Computed values

rev-vdW-DF2 run on reaction 1/4 [CuCl]4(g) + SiH(CH3)3(g) → Cu(s) + SiCl(CH3)3(g) + 1/2 H2(g) (remark: this method missed its lab check, putting depositions too far uphill) finished: ΔEel for the reaction = -1.16 eV, free energy change of the reaction at 200 °C, 1 bar of each gas = -1.20 eV, free energy change of the reaction at 300 °C, 1 bar of each gas = -1.21 eV, free energy change of the reaction at 400 °C, 1 bar of each gas = -1.21 eV
r2SCAN on HSE06 geometries run on C (Fd3̄m), O_C-O_C pair, charge -1, spin 1/2, about Cs symmetry, nucleus: C with 4 C at 1.53 to 1.55 Å, 2.35 Å from the atom with the most spin finished: Voronoi spin population of the atom = 0.026 electrons
r²SCAN run on sulfur-doped cubic BN (space group F-43m), 3.12% N-site substitution, 2.7×10²¹ cm⁻³, regularly spaced neutral dopants, constrained to the pristine r2SCAN cell, no SO coupling (remark: not checked against measurements) finished: band velocity at EF normalised to the undoped value after correction for band folding by the dopant array = 0.96, spectral weight retained by the unfolded band at EF = 95 %, sulfur admixture in the band at the Fermi energy = 8.2 %, contribution of the replaced host atom to the band at the Fermi surface before doping = 1.2 %
ωB97M-V/SMD//B3LYP-D4 with 12 explicit outer waters run on aqueous half-reaction [TiOF(H2O)4]⁺ + e⁻ ⇌ [TiF(OH)2(H2O)3] (remark: the method's mean absolute error on like measurements is 0.19 V) finished: E⁰ vs. standard hydrogen electrode = -0.30 V
PBEsol on r2SCAN geometries run on RhAl (Pm-3m), Cr migration by the vacancy mechanism, on Al's site, paired with a vacancy of Al (remark: not checked against measurements; activation energies built on it missed their lab check) finished: migration energy for three-dimensional diffusion = 2.99 eV, E_saddle,max (solute hops) − E_min (solute–vacancy pair) = 2.99 eV
RPBE//r2SCAN+rVV10 run on ScF₃(100) slab at its fivefold-coordinated site, ligand transfer F* + HCOOH → HCOO* + HF, which hands HCOO to a top Sc atom (originally bonded to 5 F), in-plane supercell area: 1.62 nm2 (remark: r2SCAN+rVV10 missed its lab check on barriers; a lower path may exist; the product has a lower form) finished: overall activation energy with desorption included, taken as the largest climb from any state to a later one = 1.93 eV
DFT-LDA run on layered hexagonal (held flat) GaN with Lu on 33.3% of the cation sites, clamped to the wurtzite phase's (0001) plane at +1% biaxial strain, one quasi-random Ga32Lu16N48 cell (remark: the same calculation in HSE06 missed its lab check) finished: theoretical VBM–CBM gap (counting any defect levels) = 1.59 eV
r²SCAN run on amorphous indium gallium zinc oxide with an atomic ratio of In:Ga:Zn = 1:3:6, Zn atom (bonded to 4 O; 2.33 Å from the defect) at interstitial H (charge +1; as a hydroxyl; nearest metals Zn at 2.3 Å, Zn at 2.4 Å, Ga at 2.5 Å, Zn at 2.6 Å and Ga at 2.7 Å) (remark: such values missed their lab check; a learned potential made the glass) finished: ⁶⁷Zn NMR quadrupolar coupling parameter C_Q = 16.6 MHz, quadrupolar asymmetry parameter ηQ = 0.77
r2SCAN molecular dynamics run on α-cristobalite SiO₂(101) bearing 4.9 single silanols per nm² plus 4.9 added HCl per nm², one impact of a neutral 25 eV Ar atom, incident at 0° to the surface normal, trajectory 1.69 Å from H (height 0.7 Å above the top) and 1.79 Å from a top-level O, 0 K slab, snapshot at peak projectile force (remark: one trajectory, not a mean) finished: F_net on the projectile = 29.5 eV/Å, rNN(projectile–Si) = 1.64 Å, instantaneous penetration depth of the projectile from the topmost host atom (negative above it) = 1.59 Å, kinetic energy carried by the projectile = 3.44 eV
HSE run on α-Al₂O₃, point defect Be_Al, charge +1, spin 1, about C1 symmetry, nucleus: O with 3 Al at 1.81 to 1.86 Å, 2.63 Å from the atom with the most spin finished: p contribution to the site's PAW-sphere spin magnetisation = 0.049 electrons
HSE run on HfO2/SiO2 on Si(110), Si dangling bond (backed by three Si, a centre of the Pb family) near the interface, 0.8 Å into the Si from interface 4, the lower (110) face of Si against SiO2, total charge 0, reaction: Si• + H2 → Si-H + H (remark: one path at one site in one model; the released atom ends up bonded, not free; this method missed its lab check) finished: energy change from the isolated neutral dangling bond and gaseous H₂ to the initial state = 0.31 eV, saddle-point energy relative to the neutral dangling bond and H₂ at infinite separation = 0.93 eV, FS energy referenced to the separated reactants, neutral dangling bond and gas-phase H₂ = 0.27 eV
r2SCAN+rVV10 run on Si0.5Ge0.5(100)-(2×1), with one H on each dimer atom, band of the symmetric Hf-N stretch of N bonded to two C and Hf (mixed with the rock of CH3 bonded to N; symmetric N-C stretch of CH3 bonded to N; one mode per cell) at the reacting site after the step Si-H* + Hf(NMe2)4 → Si-Hf(NMe2)3* + HNMe2, 1.2 nm² cell (remark: one random arrangement of the alloy; the product may have lower forms) finished: ⟨d⟩ of the stretching bonds = 2.010 Å, interatomic force constant along the bond axis, from the Cartesian Hessian = 20.0 eV/Å², band composition (share of the assigned motion) = 47 %